DFT results

amorphous InGaZnO4, Zn atom (neighbours O at 2.01, 2.03, 2.06 and 2.09 Å; H at 1.90 Å; nearest metal Zn at 2.86 Å; 1.9 Å from the defect) at an O vacancy holding one H (charge +1; as H on metal; the missing O was bonded to 1 In, 2 Ga and 1 Zn; nearest metals Zn at 2.0 Å, Ga at 2.2 Å, In at 2.3 Å, Zn at 3.3 Å and Ga at 3.4 Å) by LAK ΔSCF on r2SCAN geometries (remark: not checked against measurements; a learned potential made the glass; includes a lasting rearrangement of the glass; without the cell's charged background, about 0.2 eV higher per unit of positive charge) → core-level Zn 2p binding-energy shift (relative to its element's mean in the defect-free film) -0.23 eV